{"formula": "BiSn2Ga", "sg": "I-42d", "xc": "G₀W₀@r2SCAN", "G0W0 electron lifetime at 2 eV [fs]": 14.7, "G₀W₀ IMFP for 2 eV electrons [nm]": 7.5, "G₀W₀ IMFP for 5 eV electrons [nm]": 1.4, "hot-hole lifetime at 2 eV (G0W0) [fs]": 13.0, "inelastic mean free path (IMFP) of 2 eV holes from G₀W₀ [nm]": 5.9}
{"formula": "TlSe-type In0.5Ga0.5Te", "xc": "G₀W₀@r2SCAN", "G0W0 electron lifetime at 2 eV [fs]": 24.0, "G₀W₀ IMFP for 2 eV electrons [nm]": 14.8, "G₀W₀ IMFP for 5 eV electrons [nm]": 2.3, "hot-hole lifetime at 2 eV (G0W0) [fs]": 24.2, "inelastic mean free path (IMFP) of 2 eV holes from G₀W₀ [nm]": 10.3}
{"formula": "CuSrGe", "sg": "P-6m2", "xc": "G₀W₀@r2SCAN", "G0W0 electron lifetime at 2 eV [fs]": 5.2, "G₀W₀ IMFP for 2 eV electrons [nm]": 3.19, "G₀W₀ IMFP for 5 eV electrons [nm]": 1.3, "hot-hole lifetime at 2 eV (G0W0) [fs]": 3.2, "inelastic mean free path (IMFP) of 2 eV holes from G₀W₀ [nm]": 2.0}
{"formula": "Hf4CdC3", "sg": "P63/mmc", "xc": "G₀W₀@r2SCAN", "G0W0 electron lifetime at 2 eV [fs]": 7.9, "G₀W₀ IMFP for 2 eV electrons [nm]": 3.1, "G₀W₀ IMFP for 5 eV electrons [nm]": 1.1, "hot-hole lifetime at 2 eV (G0W0) [fs]": 8.6, "inelastic mean free path (IMFP) of 2 eV holes from G₀W₀ [nm]": 3.29}